Calculated properties

Within r2SCAN+U, Fe2Mn3K2O10 (C2/m, #12) (remark: the magnetic order is undecided) is found to have a net moment of 0.06 μB per atom. Within HSEsol, RbBa2SiO4F (I4/mcm) is found to have a net moment of 0.00 μB per atom.